DFT results

| formula | symmetry | case | theory | computed minimum vertical band gap [eV] |
|---|---|---|---|---|
| Na2Li2CaP2 | R-3m | - | M05-2X | 3.937 |
| tetragonal KNbO3 | - | under uniaxial strain of -1% in the [001] direction | HSE06 | 3.880 |